- SrTiO3 (perovskite) with vacancy concentrations of 1/4 V_Ti and 2/4 V_O per formula unit, stress-free P1 cell, most stable ordering found, pseudocubic frame with a ≤ b ≤ c: r2SCAN+rVV10 (remark: not checked against measurements; functionals disagree on whether it's polar; the cell is polar, so this may be a frozen ferroelectric's response; omits the quantum motion that keeps real SrTiO3 non-polar; includes local shifts around the defects) point-charge polarization with formal ionic charges 16.2 μC/cm2
- triclinic HfO4Zr [P-1, No. 2], Y_Hf, alloy with an ordered atomic arrangement: r2SCAN with HSE06 band edges (remark: this method missed its lab check) max. stable charge state q 1 e, lowest thermodynamically stable charge state -1 e
- diamond cubic Si [Fd-3m, No. 227], Ba_Si: HSE06 (remark: not converged with the cell's size) E_ZPL (electron capture, initial charge +1) 0.69 eV
- underdense amorphous InGaZnO4 of density 4.75 g/cm³, Ga atom (bonded to 4 O at 1.82 to 1.89 Å) (the lower in coupling of 2 such), defect-free, melt-quenched sample 5: r2SCAN with semicore states (remark: such values missed their lab check; a learned potential made the glass) ⁷¹Ga quadrupolar coupling constant C_Q 15.8 MHz
- a single Ru adatom on Cu(100) with Ni in a quarter of its top layer: r2SCAN+rVV10 (remark: the added element's arrangement is assumed) nearest-neighbour distance to Ni at the preferred adsorption site 2.29 Å, perpendicular height over the clean surface's highest atom, in the most favorable site 1.55 Å, net atomic charge from Bader analysis at the most stable site -0.01 e, abs(m_s) of the adatom from Hirshfeld partitioning, lowest-energy adsorption site 2.34 μB
- intralayer Ni interstitial in free-standing monolayer 2H-WSe2: dielectric-dependent range-separated hybrid r2SCAN thermodynamically stable charge state with the Fermi level at mid-gap 0.00 e, upper limit of the stable charge-state range 0.00 e, minimum stable charge state -1 e
- wurtzite AlN with Zn on 12.5% of the cation sites and W on 4.17% of the cation sites, stress-free, one quasi-random Al40Zn6W2N48 cell, single domain: HSE06 (remark: the same calculation in r2SCAN+rVV10 missed its lab check) 33 component of the piezoelectric strain tensor d 6.5 pm/V, 31 component of the piezoelectric strain tensor d -2.5 pm/V, 15 component of the piezoelectric strain tensor d -2.7 pm/V, effective d33,f of a film clamped by its substrate, along c 4.81 pm/V
- non-crystalline HfO2 carrying 6.7 OH per nm² of surface, C atom (bonded to H, N and 2 C; one of 2 alike) of intact adsorbed SiH3(NiPr2), coverage = 0.84/nm2: r2SCAN ΔSCF on r2SCAN+rVV10 geometries (remark: its lab check passed, but had no case like this; one small patch, and a learned potential made the glass) C 1s core-electron binding energy (CEBE) from the adsorbate-free substrate's vacuum level on a scale anchored to one measured line 290.55 eV
- h-BN [P63/mmc], Ce on B's site: HSE06 (remark: less sure for a partly filled d or f shell; the host's gap may be too narrow; not checked against measurements) transition level ε(+/0) measured from the VBM 2.19 eV, transition level ε(+/0) measured down from the CBM 3.32 eV, transition level ε(0/-) measured from the VBM 4.92 eV, transition level ε(0/-) measured down from the CBM 0.59 eV
- GaN (wurtzite), Zn content 12.5% and Ti content 12.5% of cation sites, cell relaxed to zero stress, single Ga36Zn6Ti6N48 SQS, lowest-energy polarization inversion path found with no imposed uniformity, 48 f.u.: HSE06 on r2SCAN+rVV10 geometries calculated band gap (at the transition state) 2.49 eV
- the gas-phase protolysis MoOF4 + CH3OH → MoO(CH3O)F3 + HF: ωB97M-V//ωB97X-D3(BJ) (remark: this method missed its lab check on activation energies) activation enthalpy ΔH‡ at 298 K for the singlet pathway from isolated reactants 4.5 kJ mol⁻¹
- aqueous oxidation of the Si-Si bond of SiF-Si across the dimer of a nine-atom cage cut from Si(100) and capped with H (a cluster model of silicon) by peracetic acid, extra explicit H2O: 3, etchant: 1 mol/L, reaction type: multistep oxidation: ωB97M-V/C-PCM//B3LYP-D4 (remark: this method missed its lab check; the change with temperature is unreliable) log10 of the per-bond transition state theory rate in s⁻¹ at 80 °C in 1 M etchant -1.4